Relaxed structures from a DFT study of Ti substituting for Al at the coincidence interface of Al3Sc(111) with N-terminated TiN(111)

They can include metastable forms and reference structures, such as a clean host or a free molecule. Learned potentials proposed many of the starting structures, and made any amorphous part.

A periodic cell (Al53N48Sc18Ti37), relaxed in r2SCAN with the first 36 atoms held:
156
Lattice="8.6688 5.0049 0 -8.6688 5.0049 0 2.8896 -1.6683 21.8474" pbc="T T T"
Ti 1.438 -0.829 17.757
Ti -2.889 1.67 17.79
Ti -0.014 1.67 17.79
Ti 2.89 1.67 17.79
Ti 5.765 1.67 17.79
Ti -4.341 4.185 17.79
Ti -1.451 4.177 17.757
Ti 1.438 4.185 17.79
Ti 4.328 4.176 17.757
Ti 7.218 4.185 17.79
Ti 0.001 6.675 17.79
Ti 2.876 6.675 17.79
N 0.024 -0.012 19.089
N 2.853 -0.012 19.089
N -1.451 2.543 19.089
N 4.328 2.543 19.089
N -2.866 4.993 19.089
N -0.037 4.993 19.089
N 2.913 4.993 19.089
N 5.742 4.993 19.089
N 1.438 7.548 19.089
N -4.341 2.508 19.23
N 1.438 2.508 19.23
N 7.218 2.508 19.23
Al 1.438 0.788 20.223
Al -5.83 3.368 20.223
Al -2.852 3.368 20.223
Al -0.051 3.368 20.223
Al 2.928 3.368 20.223
Al 5.728 3.368 20.223
Al 8.707 3.368 20.223
Al -1.451 5.793 20.223
Al 4.328 5.793 20.223
Sc -1.451 0.84 20.412
Sc 4.328 0.84 20.412
Sc 1.438 5.845 20.412
Sc -1.451 0.84 0.823
Al 1.438 0.83 0.839
Al -5.794 3.347 0.839
Al -2.886 3.348 0.838
Al -0.016 3.349 0.836
Al 2.893 3.349 0.839
Al 5.765 3.349 0.837
Sc -4.34 5.845 0.821
Al -1.45 5.834 0.838
Sc 1.439 5.845 0.822
Al 4.329 5.835 0.839
Al 0.004 8.353 0.838
Al -2.89 1.669 3.208
Al -0.01 1.671 3.205
Al 2.889 1.671 3.208
Sc -7.229 4.177 3.19
Al -4.34 4.178 3.207
Sc -1.45 4.175 3.189
Al 1.439 4.181 3.206
Sc 4.329 4.173 3.189
Al 7.22 4.182 3.21
Al -2.896 6.677 3.206
Al 0.002 6.677 3.208
Al 2.881 6.676 3.208
Al -0.005 0.014 5.561
Al -1.448 2.499 5.561
Sc 1.435 2.511 5.572
Al 4.326 2.505 5.568
Al -5.784 5.016 5.568
Al -2.895 5.01 5.559
Al 0.004 5.013 5.562
Al 2.877 5.006 5.562
Al 5.781 5.011 5.56
Sc -1.444 7.516 5.582
Al 1.444 7.508 5.559
Sc 4.331 7.508 5.582
Al -5.767 3.332 7.935
Al -2.896 3.327 7.936
Al 0.016 3.332 7.943
Al 5.792 3.333 7.934
Sc -4.302 5.824 7.921
Al 4.326 5.847 7.926
Sc 7.214 5.84 7.945
Al -1.437 5.856 7.936
Sc 1.442 5.853 7.944
Al -0.008 8.349 7.926
Al 1.472 0.877 7.981
Al 2.87 3.297 7.981
Sc -1.43 4.166 10.215
Sc 4.334 4.203 10.209
Sc 1.421 9.168 10.21
Al -2.847 1.65 10.404
Al -0.04 1.64 10.386
Ti 2.908 1.663 10.439
Al -4.325 4.224 10.378
Al 1.453 4.227 10.386
Al 7.213 4.224 10.404
Al -2.925 6.644 10.377
Al 0.041 6.651 10.404
Al 2.842 6.663 10.402
N -4.333 2.511 11.39
N 7.223 2.505 11.39
N 2.91 -0.019 11.536
N -1.456 2.468 11.54
N 1.381 2.544 11.465
N 4.365 2.5 11.536
N -2.915 5.024 11.531
N 0.028 5.039 11.538
N 2.855 5.043 11.544
N 5.811 5.036 11.546
N 8.621 5.023 11.545
N 1.438 7.472 11.545
Ti 1.448 0.841 12.806
Ti 4.318 0.847 12.834
Ti 0.022 3.33 12.823
Ti 2.888 3.336 12.805
Ti 5.732 3.333 12.816
Ti 8.67 3.346 12.838
Ti -5.795 3.382 12.816
Ti -2.888 3.351 12.831
Ti -1.454 5.835 12.832
Ti 4.33 5.839 12.838
Ti -1.451 0.846 12.871
Ti 1.435 5.843 12.87
N -1.449 4.176 14.049
N 1.435 -0.827 14.058
N -2.904 1.679 14.066
N -0.003 1.675 14.076
N 2.878 1.678 14.067
N 5.779 1.675 14.071
N -4.337 4.173 14.071
N 1.439 4.174 14.078
N 4.326 4.181 14.058
N 7.212 4.168 14.062
N -0.014 6.684 14.066
N 2.888 6.69 14.062
Ti -0.001 0.01 15.32
Ti 2.884 0.001 15.315
Ti -1.464 2.515 15.315
Ti 1.433 2.512 15.315
Ti 4.334 2.51 15.315
Ti 7.227 2.514 15.319
Ti -2.901 5.015 15.321
Ti -0.017 5.02 15.316
Ti 2.883 5.004 15.318
Ti 5.781 5.015 15.316
Ti 1.439 7.505 15.316
Ti 4.33 7.504 15.318
N -1.447 0.843 16.571
N 1.442 0.849 16.557
N 4.324 0.843 16.572
N -5.78 3.337 16.558
N -2.906 3.343 16.557
N -0.003 3.341 16.557
N 2.878 3.335 16.557
N 5.781 3.341 16.558
N 8.66 3.342 16.555
N 1.439 5.84 16.571
N 4.329 5.848 16.555
N -1.456 5.854 16.557

A periodic cell (Al53N48Sc18Ti37), relaxed in r2SCAN with the first 36 atoms held:
156
Lattice="8.6688 5.0049 0 -8.6688 5.0049 0 2.8896 -1.6683 21.8474" pbc="T T T"
Ti 1.438 -0.829 17.757
Ti -2.889 1.67 17.79
Ti -0.014 1.67 17.79
Ti 2.89 1.67 17.79
Ti 5.765 1.67 17.79
Ti -4.341 4.185 17.79
Ti -1.451 4.177 17.757
Ti 1.438 4.185 17.79
Ti 4.328 4.176 17.757
Ti 7.218 4.185 17.79
Ti 0.001 6.675 17.79
Ti 2.876 6.675 17.79
N 0.024 -0.012 19.089
N 2.853 -0.012 19.089
N -1.451 2.543 19.089
N 4.328 2.543 19.089
N -2.866 4.993 19.089
N -0.037 4.993 19.089
N 2.913 4.993 19.089
N 5.742 4.993 19.089
N 1.438 7.548 19.089
N -4.341 2.508 19.23
N 1.438 2.508 19.23
N 7.218 2.508 19.23
Al 1.438 0.788 20.223
Al -5.83 3.368 20.223
Al -2.852 3.368 20.223
Al -0.051 3.368 20.223
Al 2.928 3.368 20.223
Al 5.728 3.368 20.223
Al 8.707 3.368 20.223
Al -1.451 5.793 20.223
Al 4.328 5.793 20.223
Sc -1.451 0.84 20.412
Sc 4.328 0.84 20.412
Sc 1.438 5.845 20.412
Sc -1.448 0.841 0.822
Al 1.444 0.823 0.833
Al -5.793 3.346 0.834
Al -2.884 3.349 0.836
Al -0.014 3.349 0.834
Al 2.901 3.348 0.836
Al 5.767 3.349 0.836
Sc -4.336 5.843 0.818
Al -1.448 5.832 0.835
Sc 1.441 5.842 0.822
Al 4.332 5.832 0.837
Al 0.007 8.352 0.836
Al -2.881 1.673 3.213
Al -0.01 1.67 3.202
Al 2.903 1.665 3.19
Sc -7.225 4.171 3.189
Al -4.332 4.175 3.2
Sc -1.444 4.174 3.184
Al 1.441 4.184 3.203
Sc 4.336 4.178 3.188
Al 7.222 4.175 3.2
Al -2.887 6.675 3.2
Al 0.004 6.67 3.213
Al 2.89 6.68 3.199
Sc 1.486 2.485 5.519
Al -0.004 0.013 5.557
Sc -4.34 2.505 5.573
Al -1.409 2.524 5.615
Al 4.351 2.498 5.561
Al -5.761 5.003 5.562
Al -2.879 5.004 5.558
Al 0.004 4.971 5.615
Al 2.883 5.009 5.557
Al 5.787 5.018 5.554
Sc -1.444 7.521 5.574
Al 1.441 7.503 5.552
Al 1.445 0.843 7.906
Al -2.815 3.332 7.906
Al 2.887 3.341 7.904
Al 5.788 3.313 7.931
Al -5.746 3.351 7.935
Sc -4.308 5.833 7.944
Al -1.399 5.787 7.911
Sc 7.197 5.786 7.946
Sc 1.485 5.897 7.947
Al 4.345 5.861 7.931
Al -0.008 8.332 7.928
Ti 0.105 3.28 7.996
Sc -1.454 4.18 10.216
Sc 4.329 4.188 10.213
Sc 1.432 9.179 10.213
Al -2.849 1.654 10.397
Al -0.04 1.732 10.375
Al 2.927 1.652 10.399
Al -4.341 4.223 10.399
Al 1.374 4.185 10.375
Al 7.217 4.233 10.402
Al -2.931 6.659 10.397
Al 0.038 6.652 10.396
Al 2.836 6.655 10.399
N -4.343 2.509 11.392
N 7.22 2.517 11.392
N -0.038 0.047 11.512
N 2.916 0.025 11.528
N -1.467 2.479 11.547
N 1.461 2.501 11.455
N 4.332 2.476 11.528
N 0.014 5.045 11.546
N 2.836 5.023 11.512
N 5.801 5.029 11.537
N 1.439 7.486 11.537
N -2.934 5.035 11.554
Ti 1.435 0.832 12.828
Ti -5.794 3.349 12.835
Ti -2.895 3.35 12.834
Ti -0.014 3.349 12.84
Ti 5.763 3.349 12.836
Ti 8.666 3.348 12.828
Ti 2.891 3.352 12.826
Ti -1.455 5.842 12.835
Ti 4.325 5.843 12.83
Ti -1.449 0.838 12.86
Ti 4.317 0.849 12.866
Ti 1.442 5.847 12.859
N 1.436 -0.827 14.054
N -2.902 1.679 14.064
N -0.003 1.679 14.067
N 2.872 1.681 14.069
N 5.775 1.681 14.068
N -4.344 4.173 14.069
N -1.454 4.18 14.054
N 1.437 4.173 14.068
N 4.327 4.18 14.054
N 7.217 4.172 14.066
N -0.013 6.684 14.065
N 2.887 6.684 14.066
Ti -0.007 0.009 15.312
Ti 2.883 0.006 15.315
Ti -1.455 2.51 15.313
Ti 1.438 2.509 15.309
Ti 4.328 2.51 15.315
Ti 7.218 2.514 15.313
Ti -2.896 5.012 15.309
Ti -0.008 5.015 15.314
Ti 2.882 5.011 15.311
Ti 5.772 5.012 15.308
Ti 1.439 7.515 15.307
Ti 4.325 7.512 15.313
N -1.451 0.84 16.569
N 1.438 0.848 16.556
N 4.328 0.841 16.57
N -5.78 3.339 16.557
N -2.903 3.34 16.556
N -0.001 3.341 16.553
N 2.877 3.34 16.556
N 5.779 3.341 16.557
N 8.658 3.34 16.555
N 1.438 5.846 16.569
N -1.452 5.854 16.555
N 4.328 5.852 16.555

A periodic cell (Al53N48Sc18Ti37, net moment 1.7 μB), relaxed in r2SCAN with the first 36 atoms held:
156
Lattice="8.6688 5.0049 0 -8.6688 5.0049 0 2.8896 -1.6683 21.8474" pbc="T T T"
Ti 1.438 -0.829 17.757
Ti -2.889 1.67 17.79
Ti -0.014 1.67 17.79
Ti 2.89 1.67 17.79
Ti 5.765 1.67 17.79
Ti -4.341 4.185 17.79
Ti -1.451 4.177 17.757
Ti 1.438 4.185 17.79
Ti 4.328 4.176 17.757
Ti 7.218 4.185 17.79
Ti 0.001 6.675 17.79
Ti 2.876 6.675 17.79
N 0.024 -0.012 19.089
N 2.853 -0.012 19.089
N -1.451 2.543 19.089
N 4.328 2.543 19.089
N -2.866 4.993 19.089
N -0.037 4.993 19.089
N 2.913 4.993 19.089
N 5.742 4.993 19.089
N 1.438 7.548 19.089
N -4.341 2.508 19.23
N 1.438 2.508 19.23
N 7.218 2.508 19.23
Al 1.438 0.788 20.223
Al -5.83 3.368 20.223
Al -2.852 3.368 20.223
Al -0.051 3.368 20.223
Al 2.928 3.368 20.223
Al 5.728 3.368 20.223
Al 8.707 3.368 20.223
Al -1.451 5.793 20.223
Al 4.328 5.793 20.223
Sc -1.451 0.84 20.412
Sc 4.328 0.84 20.412
Sc 1.438 5.845 20.412
Sc -1.452 0.844 0.821
Al 1.441 0.825 0.833
Al -5.797 3.348 0.833
Al -2.888 3.35 0.836
Al -0.017 3.35 0.834
Al 2.897 3.35 0.836
Al 5.764 3.351 0.836
Sc -4.339 5.845 0.817
Al -1.451 5.835 0.834
Sc 1.437 5.844 0.822
Al 4.328 5.834 0.836
Al 0.004 8.355 0.836
Al -2.887 1.676 3.21
Al -0.015 1.673 3.201
Al 2.897 1.668 3.19
Sc -7.231 4.174 3.189
Al -4.339 4.178 3.2
Sc -1.452 4.178 3.18
Al 1.435 4.186 3.202
Sc 4.33 4.181 3.189
Al 7.217 4.18 3.2
Al -2.894 6.679 3.199
Al -0.002 6.674 3.211
Al 2.882 6.681 3.198
Sc 1.476 2.49 5.525
Al -0.009 0.018 5.559
Al -1.426 2.528 5.599
Al 4.343 2.504 5.561
Al -5.77 5.006 5.561
Al -2.893 5.011 5.554
Al -0.008 4.984 5.599
Al 2.875 5.01 5.558
Al 5.781 5.023 5.554
Sc -1.452 7.529 5.572
Al 1.434 7.506 5.553
Sc 4.318 7.512 5.571
Al 1.452 0.846 7.914
Al -5.754 3.35 7.934
Al -2.84 3.343 7.906
Al 2.888 3.334 7.913
Al 5.785 3.32 7.931
Sc -4.316 5.837 7.946
Al -1.42 5.803 7.91
Sc 7.197 5.806 7.948
Sc 1.467 5.887 7.948
Al 4.336 5.862 7.931
Al -0.013 8.339 7.928
Ti 0.075 3.298 7.972
Sc -1.449 4.178 10.211
Sc 4.332 4.187 10.215
Sc 1.435 9.178 10.215
Al 2.931 1.65 10.402
Al -2.849 1.652 10.399
Al -0.039 1.717 10.381
Al -4.338 4.223 10.399
Al 1.387 4.191 10.381
Al 7.218 4.233 10.4
Al -2.93 6.657 10.398
Al 0.039 6.653 10.398
Al 2.837 6.654 10.398
N -4.342 2.509 11.391
N 1.46 2.501 11.445
N 7.221 2.516 11.391
N -0.037 0.044 11.513
N 2.918 0.024 11.53
N -1.464 2.478 11.544
N 4.334 2.475 11.53
N 0.016 5.043 11.543
N 2.839 5.023 11.514
N 5.802 5.028 11.537
N 1.441 7.485 11.538
N -2.931 5.034 11.552
Ti 1.438 0.831 12.829
Ti -5.793 3.349 12.835
Ti -2.893 3.349 12.833
Ti -0.014 3.349 12.839
Ti 5.765 3.348 12.836
Ti 8.667 3.348 12.829
Ti 2.892 3.35 12.828
Ti -1.453 5.841 12.834
Ti 4.326 5.842 12.831
Ti -1.448 0.838 12.861
Ti 4.32 0.847 12.867
Ti 1.443 5.847 12.86
N 1.437 -0.827 14.054
N -2.901 1.679 14.065
N -0.002 1.678 14.067
N 2.874 1.68 14.069
N 5.777 1.68 14.068
N -4.343 4.172 14.069
N -1.452 4.179 14.054
N 1.438 4.173 14.067
N 4.328 4.179 14.054
N 7.218 4.172 14.067
N -0.012 6.684 14.065
N 2.888 6.683 14.067
Ti -0.007 0.008 15.312
Ti 2.883 0.006 15.315
Ti -4.343 2.507 15.313
Ti -1.454 2.509 15.312
Ti 1.439 2.509 15.309
Ti 4.328 2.51 15.315
Ti 7.218 2.513 15.313
Ti -2.895 5.012 15.309
Ti -0.007 5.014 15.314
Ti 2.883 5.011 15.312
Ti 5.772 5.012 15.308
Ti 1.439 7.515 15.307
N -1.451 0.84 16.569
N 1.438 0.848 16.556
N 4.329 0.841 16.57
N -5.78 3.339 16.557
N -2.902 3.34 16.556
N -0.001 3.34 16.553
N 2.877 3.34 16.556
N 5.779 3.341 16.557
N 8.658 3.34 16.555
N 1.439 5.846 16.569
N -1.451 5.854 16.555
N 4.328 5.852 16.555

A slab (Al53N48Sc18Ti37), relaxed in r2SCAN with the first 36 atoms held:
156
Lattice="8.6688 5.0049 0 -8.6688 5.0049 0 0 0 33.49" pbc="T T F"
Ti -2.889 1.67 12.505
Ti -0.014 1.67 12.505
Ti 2.89 1.67 12.505
Ti -7.231 4.176 12.472
Ti -4.341 4.185 12.505
Ti -1.452 4.176 12.472
Ti 1.438 4.185 12.505
Ti 4.328 4.176 12.472
Ti 7.217 4.185 12.505
Ti -2.904 6.675 12.505
Ti 0.001 6.675 12.505
Ti 2.876 6.675 12.505
N -1.452 2.543 13.804
N 4.328 2.543 13.804
N -8.645 4.993 13.804
N -5.816 4.993 13.804
N -2.866 4.993 13.804
N -0.037 4.993 13.804
N 2.913 4.993 13.804
N 5.742 4.993 13.804
N 1.438 7.548 13.804
N -4.341 2.508 13.945
N 1.438 2.508 13.945
N -1.451 7.513 13.945
Al -5.83 3.368 14.939
Al -2.852 3.368 14.939
Al -0.051 3.368 14.939
Al 2.928 3.368 14.939
Al 5.728 3.368 14.939
Al -7.231 5.793 14.939
Al -1.451 5.793 14.939
Al 4.328 5.793 14.939
Al 0.038 8.373 14.939
Sc -1.452 0.84 15.127
Sc -4.341 5.845 15.127
Sc 1.438 5.845 15.127
Ti 2.88 1.675 5.436
N 1.544 2.447 6.419
N 4.219 2.446 6.419
N -5.787 5.134 6.42
N -4.357 2.525 6.493
N -1.431 2.513 6.493
N 0 4.989 6.493
N 5.764 4.99 6.492
N -1.474 7.518 6.493
N 1.452 7.53 6.492
N 0.026 0.026 6.552
N -2.931 5.03 6.552
N 2.881 4.971 6.553
Ti -2.886 3.329 7.359
Ti -0.021 3.35 7.359
Ti 5.784 3.349 7.358
Ti -1.436 5.841 7.359
Ti 7.199 5.841 7.358
Ti 1.431 5.861 7.358
Ti 4.332 5.86 7.359
Ti -0.019 8.334 7.359
Ti 2.881 8.333 7.358
Ti 1.355 0.792 7.588
Ti 2.882 3.437 7.588
Ti -4.26 5.797 7.584
N -2.896 1.674 8.826
N -0.003 1.68 8.83
N -7.223 4.177 8.828
N -4.349 4.178 8.83
N -1.434 4.166 8.821
N 1.434 4.17 8.831
N 4.33 4.169 8.828
N 7.199 4.167 8.823
N -2.902 6.685 8.83
N -0.007 6.679 8.826
N 2.882 6.699 8.823
N 2.883 1.675 8.901
Ti -4.336 2.526 10.05
Ti -1.438 2.491 10.043
Ti 0.014 5.006 10.043
Ti 5.756 5.005 10.042
Ti -1.464 7.498 10.049
Ti 1.433 7.529 10.042
Ti 1.443 2.505 10.109
Ti 4.323 2.502 10.102
Ti -5.783 5.016 10.101
Ti -2.872 4.996 10.068
Ti 2.881 5.043 10.07
Ti 8.634 4.996 10.069
N 1.426 0.839 11.292
N -2.894 3.33 11.283
N -0.008 3.343 11.283
N 5.783 3.342 11.283
N 2.878 3.353 11.291
N -4.329 5.838 11.307
N -1.44 5.848 11.283
N 7.206 5.842 11.299
N 1.434 5.856 11.298
N 4.331 5.86 11.284
N -0.019 8.336 11.284
N 2.888 8.338 11.284
Al -2.908 1.684 17.402
Al 0 1.683 17.4
Al 2.872 1.683 17.405
Sc -7.232 4.18 17.383
Al -4.344 4.17 17.401
Sc -1.454 4.18 17.39
Al 1.435 4.168 17.401
Sc 4.326 4.179 17.382
Al 7.214 4.167 17.399
Al -2.891 6.688 17.401
Al -0.019 6.688 17.402
Al 2.891 6.689 17.399
Sc -4.344 2.515 19.748
Sc -1.456 7.516 19.749
Al -0.013 0.012 19.767
Al -1.458 2.52 19.779
Sc 1.429 2.516 19.752
Al 4.325 2.518 19.775
Al -5.792 5.014 19.775
Al -2.899 5.015 19.779
Al -0.017 5.016 19.779
Al 2.878 5.018 19.767
Al 5.767 5.016 19.77
Al 1.434 7.521 19.771
Sc -1.46 0.845 22.133
Al 1.426 0.841 22.12
Al -5.782 3.349 22.137
Al 5.774 3.345 22.138
Al -2.895 3.358 22.143
Al 2.88 3.362 22.119
Al -1.459 5.844 22.145
Sc -4.354 5.859 22.14
Sc 1.433 5.859 22.134
Al 4.323 5.854 22.127
Al -0.013 8.354 22.124
Al -0.018 3.355 22.151
Sc 1.421 9.185 24.448
Al -2.892 1.69 24.529
Al -0.032 1.659 24.515
Al 2.871 1.686 24.505
Al -4.363 4.22 24.535
Al 1.444 4.218 24.515
Sc 4.322 4.199 24.451
Al -2.94 6.684 24.542
Al -0.014 6.678 24.528
Sc -1.471 4.195 24.558
Al 7.21 4.221 24.55
Al 2.849 6.675 24.551
Sc 1.446 2.515 26.806
Sc -4.303 2.557 26.842
Sc -1.465 7.473 26.842
Al -1.4 2.341 26.888
Al 4.283 2.547 26.935
Al -5.834 5.045 26.93
Al 0.17 5.065 26.889
Al 2.906 5.043 26.985
Al 5.789 4.997 27.008
Al 1.467 7.522 27.011
Al -0.016 9.995 26.989

A slab (Al53N48Sc18Ti37), relaxed in r2SCAN with the first 36 atoms held:
156
Lattice="8.6688 5.0049 0 -8.6688 5.0049 0 0 0 33.49" pbc="T T F"
Ti -2.889 1.67 12.505
Ti -0.014 1.67 12.505
Ti 2.89 1.67 12.505
Ti -7.231 4.176 12.472
Ti -4.341 4.185 12.505
Ti -1.452 4.176 12.472
Ti 1.438 4.185 12.505
Ti 4.328 4.176 12.472
Ti 7.217 4.185 12.505
Ti -2.904 6.675 12.505
Ti 0.001 6.675 12.505
Ti 2.876 6.675 12.505
N -1.452 2.543 13.804
N 4.328 2.543 13.804
N -8.645 4.993 13.804
N -5.816 4.993 13.804
N -2.866 4.993 13.804
N -0.037 4.993 13.804
N 2.913 4.993 13.804
N 5.742 4.993 13.804
N 1.438 7.548 13.804
N -4.341 2.508 13.945
N 1.438 2.508 13.945
N -1.451 7.513 13.945
Al -5.83 3.368 14.939
Al -2.852 3.368 14.939
Al -0.051 3.368 14.939
Al 2.928 3.368 14.939
Al 5.728 3.368 14.939
Al -7.231 5.793 14.939
Al -1.451 5.793 14.939
Al 4.328 5.793 14.939
Al 0.038 8.373 14.939
Sc -1.452 0.84 15.127
Sc -4.341 5.845 15.127
Sc 1.438 5.845 15.127
N -0.006 0.004 6.502
N -4.341 2.507 6.503
N -1.451 2.507 6.502
N 1.439 2.507 6.503
N 4.328 2.507 6.502
N -5.786 5.009 6.502
N -2.896 5.009 6.502
N -0.006 5.009 6.502
N 2.884 5.009 6.502
N 5.773 5.009 6.502
N -1.451 7.512 6.503
N 1.439 7.512 6.502
Ti -1.451 0.839 7.33
Ti 1.439 0.838 7.331
Ti -5.786 3.341 7.331
Ti -2.896 3.341 7.331
Ti -0.006 3.341 7.331
Ti 2.884 3.341 7.331
Ti 5.773 3.341 7.331
Ti -4.341 5.843 7.33
Ti -1.451 5.843 7.331
Ti 1.439 5.843 7.33
Ti 4.328 5.843 7.331
Ti -0.006 8.346 7.331
N -2.896 1.673 8.867
N -0.007 1.673 8.868
N 2.884 1.673 8.868
N -7.23 4.176 8.866
N -4.341 4.176 8.868
N -1.451 4.176 8.866
N 1.439 4.176 8.868
N 4.328 4.176 8.866
N 7.218 4.176 8.868
N -2.896 6.678 8.868
N -0.006 6.678 8.867
N 2.883 6.678 8.868
Ti -0.008 0.007 10.024
Ti -4.341 2.508 10.033
Ti -1.451 2.506 10.025
Ti 1.439 2.508 10.033
Ti 4.328 2.506 10.025
Ti -5.783 5.011 10.025
Ti -2.897 5.012 10.024
Ti -0.004 5.011 10.025
Ti 2.882 5.012 10.024
Ti 5.775 5.011 10.025
Ti -1.451 7.513 10.033
Ti 1.438 7.511 10.025
N -1.451 0.84 11.29
N 1.438 0.844 11.277
N -5.782 3.34 11.276
N -2.9 3.339 11.276
N -0.002 3.34 11.276
N 2.879 3.34 11.277
N 5.777 3.34 11.276
N -4.341 5.845 11.29
N -1.451 5.849 11.277
N 1.438 5.845 11.29
N 4.328 5.849 11.277
N -0.01 8.345 11.277
Al -2.906 1.682 17.402
Al 0.002 1.685 17.399
Al 2.87 1.683 17.402
Sc -7.231 4.18 17.386
Al -4.342 4.162 17.399
Sc -1.453 4.179 17.384
Al 1.435 4.165 17.399
Sc 4.325 4.176 17.386
Al 7.216 4.165 17.4
Al -2.885 6.688 17.401
Al -0.016 6.687 17.403
Al 2.893 6.687 17.4
Al -0.003 0.013 19.776
Al -1.453 2.514 19.774
Sc 1.431 2.514 19.751
Al 4.319 2.518 19.776
Al -5.798 5.015 19.777
Al -2.894 5.011 19.765
Al -0.01 5.012 19.774
Al 2.88 5.006 19.775
Al 5.772 5.016 19.767
Sc -1.452 7.52 19.75
Al 1.435 7.514 19.767
Sc 4.323 7.512 19.751
Sc -1.458 0.844 22.135
Al -2.892 3.343 22.138
Al -0.009 3.346 22.143
Al 5.767 3.345 22.127
Al -5.79 3.351 22.126
Sc -4.321 5.837 22.11
Al -1.446 5.845 22.141
Al 4.322 5.839 22.122
Sc 1.435 5.854 22.134
Al 0 8.361 22.119
Al 1.457 0.869 22.189
Al 2.869 3.315 22.187
Al -2.861 1.676 24.526
Al -4.37 4.227 24.513
Sc -1.462 4.185 24.494
Sc 4.351 4.221 24.472
Al 7.214 4.214 24.524
Al -2.951 6.685 24.514
Al 0.013 6.65 24.527
Al 2.85 6.666 24.529
Sc 1.412 9.146 24.472
Al 0.012 1.674 24.553
Ti 2.888 1.676 24.607
Al 1.453 4.166 24.551
Sc -1.437 7.532 26.81
Sc 4.325 7.5 26.812
Sc 1.392 2.541 26.946
Al -5.757 4.999 26.913
Al -4.309 7.501 26.913
Al -0.041 0.038 26.998
Al -1.487 2.464 26.977
Al 2.843 5.031 26.991
Al 5.79 5.016 26.982
Al -2.957 5.051 26.962
Al 0.023 5.074 26.974
Al 1.448 7.502 26.982

A slab (Al53N48Sc18Ti37), relaxed in r2SCAN with the first 36 atoms held:
156
Lattice="8.6688 5.0049 0 -8.6688 5.0049 0 0 0 33.49" pbc="T T F"
Ti -2.889 1.67 12.505
Ti -0.014 1.67 12.505
Ti 2.89 1.67 12.505
Ti -7.231 4.176 12.472
Ti -4.341 4.185 12.505
Ti -1.452 4.176 12.472
Ti 1.438 4.185 12.505
Ti 4.328 4.176 12.472
Ti 7.217 4.185 12.505
Ti -2.904 6.675 12.505
Ti 0.001 6.675 12.505
Ti 2.876 6.675 12.505
N -1.452 2.543 13.804
N 4.328 2.543 13.804
N -8.645 4.993 13.804
N -5.816 4.993 13.804
N -2.866 4.993 13.804
N -0.037 4.993 13.804
N 2.913 4.993 13.804
N 5.742 4.993 13.804
N 1.438 7.548 13.804
N -4.341 2.508 13.945
N 1.438 2.508 13.945
N -1.451 7.513 13.945
Al -5.83 3.368 14.939
Al -2.852 3.368 14.939
Al -0.051 3.368 14.939
Al 2.928 3.368 14.939
Al 5.728 3.368 14.939
Al -7.231 5.793 14.939
Al -1.451 5.793 14.939
Al 4.328 5.793 14.939
Al 0.038 8.373 14.939
Sc -1.452 0.84 15.127
Sc -4.341 5.845 15.127
Sc 1.438 5.845 15.127
N -0.006 0.004 6.504
N -4.341 2.507 6.505
N -1.451 2.507 6.504
N 1.439 2.507 6.505
N 4.328 2.507 6.504
N -5.786 5.009 6.504
N -2.896 5.009 6.504
N -0.006 5.009 6.504
N 2.884 5.009 6.504
N 5.773 5.009 6.504
N -1.451 7.512 6.505
N 1.439 7.512 6.504
Ti -1.451 0.839 7.332
Ti 1.439 0.838 7.334
Ti -5.785 3.341 7.333
Ti -2.895 3.341 7.333
Ti -0.006 3.341 7.333
Ti 2.884 3.341 7.333
Ti 5.773 3.341 7.333
Ti -4.34 5.844 7.332
Ti -1.451 5.843 7.333
Ti 1.439 5.844 7.332
Ti 4.328 5.843 7.334
Ti -0.006 8.346 7.334
N -2.896 1.673 8.868
N -0.007 1.673 8.869
N 2.884 1.673 8.869
N -7.23 4.176 8.867
N -4.341 4.176 8.869
N -1.451 4.176 8.867
N 1.439 4.176 8.869
N 4.328 4.176 8.867
N 7.218 4.176 8.869
N -2.896 6.678 8.869
N -0.006 6.678 8.869
N 2.883 6.678 8.869
Ti -0.008 0.007 10.025
Ti -4.341 2.508 10.034
Ti -1.451 2.506 10.025
Ti 1.439 2.508 10.033
Ti 4.328 2.506 10.025
Ti -5.783 5.011 10.025
Ti -2.897 5.012 10.025
Ti -0.004 5.011 10.025
Ti 2.882 5.012 10.025
Ti 5.775 5.011 10.025
Ti -1.451 7.513 10.034
Ti 1.439 7.511 10.025
N -1.451 0.84 11.29
N 1.438 0.844 11.277
N -5.782 3.34 11.277
N -2.9 3.34 11.277
N -0.003 3.34 11.277
N 2.879 3.34 11.277
N 5.777 3.34 11.277
N -4.341 5.845 11.29
N -1.451 5.849 11.277
N 1.438 5.845 11.29
N 4.328 5.849 11.277
N -0.01 8.345 11.277
Al -2.906 1.683 17.4
Al 0.004 1.681 17.399
Al 2.873 1.682 17.402
Sc -7.231 4.176 17.382
Al -4.341 4.166 17.4
Sc -1.45 4.177 17.387
Al 1.439 4.165 17.399
Sc 4.33 4.179 17.381
Al 7.217 4.166 17.401
Al -2.887 6.687 17.401
Al -0.016 6.687 17.4
Al 2.892 6.686 17.402
Sc 1.436 2.511 19.748
Al -0.002 0.006 19.77
Sc -4.342 2.513 19.751
Al -1.453 2.512 19.772
Al 4.327 2.513 19.77
Al -5.787 5.014 19.77
Al -2.895 5.012 19.774
Al -0.009 5.012 19.773
Al 2.887 5.01 19.769
Al 5.771 5.011 19.771
Sc -1.453 7.514 19.753
Al 1.44 7.518 19.771
Al 1.435 0.841 22.13
Al -0.013 3.35 22.127
Al 5.768 3.342 22.132
Al -5.784 3.352 22.131
Al -2.898 3.351 22.137
Al 2.885 3.351 22.127
Al -1.456 5.849 22.14
Al 4.329 5.842 22.127
Sc 7.215 5.843 22.131
Sc -4.347 5.853 22.136
Sc 1.441 5.853 22.131
Al 0 8.352 22.126
Al -2.875 1.66 24.516
Al -0.031 1.656 24.531
Sc -7.232 4.185 24.469
Sc -1.444 4.178 24.478
Al 1.446 4.214 24.529
Sc 4.324 4.181 24.466
Al 7.214 4.192 24.518
Al -5.766 6.672 24.531
Al 0.023 6.673 24.52
Al 2.873 6.679 24.519
Al -4.32 4.231 24.576
Al -2.928 6.64 24.578
Sc 1.437 2.514 26.823
Sc -1.438 7.529 26.833
Sc 4.325 7.505 26.831
Al 5.798 5.013 26.946
Al 1.454 7.498 26.949
Al -0.021 0.046 26.966
Al -1.474 2.461 26.957
Al -5.741 5.013 26.966
Ti -2.853 4.991 27.009
Al 2.846 5.011 26.965
Al 0.027 5.064 26.958
Al -4.318 7.485 26.967
